clean Ru(0001) surface, S atom (bonded to 3 Ru of the surface) of reacted COS (split into CO (on Ru) and S (on Ru)), coverage 0.99 × 10¹⁴ cm⁻² by RPBE ΔSCF on r²SCAN+rVV10 geometries (remark: not checked against measurements; other products may be lower) → S 2p3/2 BE shift (after adding the work function of the surface without adsorbates, reference: S attached to C in COS vapor) -4.12 eV